* TiN(001)/amorphous Al₂O₃/TiN(001) with an excess of 5.2 O atoms nm⁻², Al atom (bonded to 4 O at 1.70 to 1.79 Å; bonded to the added O; 2.8 Å into the amorphous Al2O3 from the electrode's outer plane) at interstitial O (1.7 Å into the amorphous Al2O3 from the electrode's outer plane) in a stack: PBEsol ΔSCF on r²SCAN geometries (remark: atoms' shifts narrowly missed their lab check; one small model of the interface; the stack has a lower, rebuilt form; includes a wider rearrangement of the stack; atoms move off their sites; the oxide's binding energies are probably too high) Al 2p BE (vs. E_F, calibrated to one measured line) 73.42 eV